Computed values

## bare CoSi2(111), ending in a Si-Co-Si trilayer, Si atom (bonded to 2 Cl, and to Co and Si of the surface) of intact adsorbed SiCl2, coverage 0.91 per nm²
r2SCAN ΔSCF on r2SCAN+rVV10 geometries results
remark: its lab check passed, but had no case like this
Si 2p3/2 binding energy (referenced to the Fermi level, calibrated to one measured line): 100.69 eV
XPS chemical shift of Si 2p3/2 from the substrate component: 1.30 eV
Si 2p3/2 initial-state shift vs. the substrate line: 1.24 eV
final-state contribution to the Si 2p3/2 core-level shift relative to the substrate peak: 0.06 eV

## Si(100)-(2×1) slab with one OH at the same end of every dimer in a row and one H at the opposite end, surface Si atom (bonded to 3 Si, and to F of the adsorbate; 1.5 Å below the adsorbate-free surface's top heavy atom) beside reacted XeF2 (split into Xe (with no bond to the surface) and 2 × F (on Si)), coverage 0.85 per nm²
PBEsol ΔSCF on r2SCAN+rVV10 geometries results
remark: its lab check passed, but had no case like this; other products may be lower
Si 2p3/2 binding energy (referenced to the vacuum level of the adsorbate-free surface, calibrated to one measured line): 104.86 eV
XPS chemical shift of Si 2p3/2 from the substrate component: 1.15 eV

## clean β-Si3N4(10-10) surface, surface Si atom (bonded to 3 N; 0.1 Å below the surface's top heavy atom; one of 3 alike)
HSE06 ΔSCF on r2SCAN+rVV10 geometries results
remark: its lab check passed, but had no case like this
Si 2p3/2 ionization potential (IP, relative to vacuum, aligned to one experimental line): 108.44 eV
XPS chemical shift of Si 2p3/2 from the substrate component: 1.01 eV

## pristine NiSi(010) in the Pnma setting with b as the smallest lattice parameter, surface Si atom (bonded to 4 Ni and Si, and to Si of the adsorbate; 0.1 Å above the adsorbate-free surface's top heavy atom) beside reacted SiCl4 (split into Cl3Si (on Ni and Si) and Cl (on Si)), coverage 0.89 per nm²
r2SCAN ΔSCF on r2SCAN+rVV10 geometries results
remark: its lab check passed, but had no case like this; the thin slab distorts; the surface is metastable, as it has a lower form; other products may be lower
Si 2p3/2 binding energy (referenced to the Fermi level, calibrated to one measured line): 99.17 eV
XPS chemical shift of Si 2p3/2 from the substrate component: -0.40 eV
Si 2p3/2 initial-state shift vs. the substrate line: -0.44 eV
final-state contribution to the Si 2p3/2 core-level shift relative to the substrate peak: 0.04 eV

## hydroxylated m-HfO2(-111) slab with 2.3 singly coordinated and 2.3 bridge-bonded OH groups per nm² of surface, Si atom (in C4H12NSi; bonded to N and 2 C, and to O of the surface) of the adsorbed product of the step O-H* + SiMe2(NMe2)2 → O-SiMe2(NMe2)* + HNMe2, coverage 0.76 per nm²
HSE06 ΔSCF on r2SCAN+rVV10 geometries results
remark: its lab check passed, but had no case like this; the product may have lower forms
Si 2p3/2 binding energy (referenced to the vacuum level of the adsorbate-free surface, calibrated to one measured line): 106.06 eV

## dehydrated amorphous SiO2 with strained, exposed Si sites and 1.4 free OH/nm², surface Si atom (bonded to 3 O, and to N of the adsorbate; 1.3 Å below the adsorbate-free surface's top heavy atom; one of 3 alike) beside reacted Hf(NEtMe)4 (split into C6H16HfN2 (on O and Si) and 2 × C3H8N (on Si)), coverage 0.69 per nm²
HSE06 ΔSCF on r2SCAN+rVV10 geometries results
remark: its lab check passed, but had no case like this; one small patch, and a learned potential made the glass; the surface is metastable, as it has a lower form; other products may be lower
Si 2p3/2 binding energy (referenced to the vacuum level of the adsorbate-free surface, calibrated to one measured line): 107.73 eV
XPS chemical shift of Si 2p3/2 from the substrate component: -1.12 eV

## bare, unpassivated (001) surface of the C54 polymorph of TiSi2, surface Si atom (bonded to 2 Si and 3 Ti, and to F of the adsorbate; level with the adsorbate-free surface's top heavy atom; one of 2 alike) beside reacted octafluorocyclobutane (split into F (on Ti), C4F5 (on Ti) and 2 × F (on Si and Ti)), coverage 0.64 per nm²
r2SCAN ΔSCF on r2SCAN+rVV10 geometries results
remark: its lab check passed, but had no case like this; the thin slab distorts; the surface is metastable, as it has a lower form; other products may be lower
Si 2p3/2 binding energy (referenced to the Fermi level, calibrated to one measured line): 100.01 eV
XPS chemical shift of Si 2p3/2 from the substrate component: 1.04 eV
Si 2p3/2 initial-state shift vs. the substrate line: 1.04 eV
final-state contribution to the Si 2p3/2 core-level shift relative to the substrate peak: 0.00 eV

## clean (111) surface of aluminum, Si atom (bonded to N and 3 C) of intact adsorbed SiMe3(NMe2), coverage 0.91 per nm²
r2SCAN ΔSCF on r2SCAN+rVV10 geometries results
remark: its lab check passed, but had no case like this; the hole is probably overscreened in this small cell
Si 2p3/2 binding energy (referenced to the Fermi level, calibrated to one measured line): 101.93 eV

## bare, distorted (100) surface of cubic TaN, Si atom (in C3H10NSi; bonded to N and 3 C) of reacted SiMe3(NHSiMe3) (split into C3H10NSi (on Ta) and C3H9Si (on Ta)), coverage 0.65 per nm²
r2SCAN ΔSCF on r2SCAN+rVV10 geometries results
remark: its lab check passed, but had no case like this; the thin slab distorts; the surface is metastable, as it has a lower form; the slab is probably too thin, so it may be 0.4 eV off; other products may be lower
Si 2p3/2 binding energy (referenced to the Fermi level, calibrated to one measured line): 101.16 eV

## Si0.5Ge0.5(100) with OH and H coadsorbed at the Si and Ge sites, respectively, of every dimer, on alternate sides of the row, surface Si atom (bonded to 2 Si and Ge, and to O of the adsorbate; 2.5 Å below the adsorbate-free surface's top heavy atom) beside reacted O3 (split into 3 × O (on Si)), coverage 0.82 per nm²
r2SCAN ΔSCF on r2SCAN+rVV10 geometries results
remark: one random arrangement of the alloy; other products may be lower
Si 2p3/2 binding energy (referenced to the vacuum level of the adsorbate-free surface, calibrated to one measured line): 104.26 eV
XPS chemical shift of Si 2p3/2 from the substrate component: 0.62 eV
Si 2p3/2 initial-state shift vs. the substrate line: 0.15 eV
final-state contribution to the Si 2p3/2 core-level shift relative to the substrate peak: 0.47 eV

## bare W(110), Si atom (bonded to O and 3 C) of intact adsorbed SiMe3(OMe), coverage 0.88 per nm²
r2SCAN ΔSCF on r2SCAN+rVV10 geometries results
remark: its lab check passed, but had no case like this; the hole is probably overscreened in this small cell
Si 2p3/2 binding energy (referenced to the Fermi level, calibrated to one measured line): 101.64 eV

## bare Ir(111), Si atom (in Cl3Si; bonded to 3 Cl, and to Ir of the surface) of reacted Si2Cl6 (split into Cl2Si (on Ir), Cl3Si (on Ir) and Cl (on Ir)), coverage 0.98 per nm²
PBEsol ΔSCF on r2SCAN+rVV10 geometries results
remark: its lab check passed, but had no case like this; other products may be lower
Si 2p3/2 binding energy (referenced to the Fermi level, calibrated to one measured line): 101.32 eV

## gaseous bis(bis(trimethylsilyl)amido)germanium (Ge(hmds)2), Si atom (bonded to N and 3 C; one of 4 alike), isolated molecule
HSE06 ΔSCF on r2SCAN+rVV10 geometries results
Si 2p3/2 ionization potential (IP, relative to vacuum, aligned to one experimental line): 105.73 eV
Si 2p3/2 core-level shift with respect to Si bound to 4 H atoms in gaseous SiH4: -1.37 eV

## bare NiAl(110), Si atom (bonded to 3 H, and to 2 Ni of the surface) of intact adsorbed SiH3, coverage 1.08 per nm²
r2SCAN ΔSCF on r2SCAN+rVV10 geometries results
remark: its lab check passed, but had no case like this
Si 2p3/2 binding energy (referenced to the Fermi level, calibrated to one measured line): 99.67 eV

## clean (0001) surface of ruthenium, Si atom (bonded to O and 3 C) of intact adsorbed SiMe3(OMe), coverage 0.99 per nm²
RPBE ΔSCF on r2SCAN+rVV10 geometries results
remark: its lab check passed, but had no case like this; the hole is probably overscreened in this small cell
Si 2p3/2 binding energy (referenced to the Fermi level, calibrated to one measured line): 101.28 eV

## clean (110) surface of molybdenum, Si atom (bonded to 2 H, and to 3 Mo of the surface) of intact adsorbed SiH4, coverage 0.89 per nm²
PBEsol ΔSCF on r2SCAN+rVV10 geometries results
remark: its lab check passed, but had no case like this; partly dissociated, with a bond stretched by over 18%; at best metastable, as a reacted form is lower
Si 2p3/2 binding energy (referenced to the Fermi level, calibrated to one measured line): 100.14 eV